Calculations on a (101̄4)-oriented La₃TbAu₂As₄ surface (R3̄m) with r²SCAN yield a WF of 3.83 eV.

Calculations on BiTi2O4 (C2/m) with r²SCAN yield an E_form of -2.71 eV atom⁻¹.

With r²SCAN, we obtain for Pd₂IrAsTe₂ (Pnma) a net magnetization of 0.00 μB per atom.

With r²SCAN, we obtain for Nb₃Al₂C₂ (I4/mmm) an elastic shear modulus of 104 GPa and an E-modulus of 264 GPa.

Calculations on CsMgSiTe₃ (C2/m) with r²SCAN+rVV10 yield a net magnetization of 0.00 μB per atom.

With r²SCAN+rVV10, we obtain for PrClF₂ (Pnma) a V/N of 17.6 Å^3/atom.

Calculations on BaPtAs₂ (Cmcm) with r²SCAN yield a computed energy band gap of 0.00 eV.

With r²SCAN+rVV10, we obtain for TlRaBiTeO₆ (F4̄3m) a crystal density of 9.25 g cm⁻³, a formation energy ΔE_cp relative to the most competing phases of 26 meV atom⁻¹ and a cohesive energy E_c of 4.24 eV atom⁻¹.

With r²SCAN+U, we obtain for MnF2 (Pca21) a max. atomic moment of 4.25 μB, a μ_0M of 0.00 T and a magnetic energy difference ΔE = E_other − E_FM (lowest-energy other order) of -11.2 meV per magnetic atom. As measured, MnF2 (rutile, P42/mnm) has an ordered moment of 5 μB (for Mn).

With HSE, we obtain for Zn₁₁Ni₉Al₂O₂₂(OH)₂ (C2/m) a crystal density of 6.24 g cm⁻³ and a formation energy ΔE_cp relative to the most competing phases of 121 meV atom⁻¹.

Calculations on Mn₁₁NiP₂₃N (P1) with r²SCAN yield a V/N of 13.5 Å^3/atom.

Calculations on Ca3Mg5F16 (P21/c) with r²SCAN+rVV10 yield a V/N of 11.8 Å^3/atom.

Calculations on MgHfO₃ (R3c) with r²SCAN+U yield an E_form of -3.53 eV atom⁻¹.

Calculations on Pb10Ir6O27 (R3m) with r²SCAN yield a V/N of 13.4 Å^3/atom.

Calculations on a (011̄8)-oriented K₂ScSbSe₄ surface (R3̄m) with r²SCAN+rVV10 yield a specific surface energy of 0.38 J/m².

With r²SCAN, we obtain for interstitial He in Si3O3N2 (Cmc21) an interstitial helium binding energy of -0.61 eV, a volume occupied by a single inserted He atom of 1.6 Å3 and a ΔM_tot of the cell on adding one He atom of 0.00 μB.

Calculations on Au (P4₁32) with r²SCAN+rVV10 yield an E_form of 0.07 eV atom⁻¹.

With r²SCAN, we obtain for Mg3Mn2Ti5N10 (P21/m) a max. atomic moment of 3.59 μB and a magnetic energy difference ΔE = E_other − E_FM (lowest-energy other order) of -54 meV per magnetic atom.

Calculations on TlGaO2 (R32) with HSE yield a computed E_g^dir of 3.50 eV.

Calculations on Ag3AuTe2 (I4132) with r²SCAN+rVV10 yield an elastic shear modulus of 13 GPa and an E-modulus of 36 GPa.

With r²SCAN+rVV10, we obtain for SnS2 (Pnma) a crystal density of 4.46 g cm⁻³, a formation energy ΔE_cp relative to the most competing phases of 69 meV atom⁻¹ and a cohesive energy E_c of 3.66 eV atom⁻¹. As measured, SnS2 (P-3m1) has a cohesive energy of 3.49 eV per atom (heats of formation). As measured, SnS2 (berndtite, P-3m1) has a density of 4.5 g/cm³ (synthetic).

With HSEsol, we obtain for Zn3BeTe4 (P-43m) a computed energy band gap of 2.71 eV.

With HSE, we obtain for SiB₂N₃ (P6̄) a computed energy band gap of 2.57 eV.

With r²SCAN+rVV10, we obtain for LiP3 (Cmcm) an E_form of -0.27 eV atom⁻¹.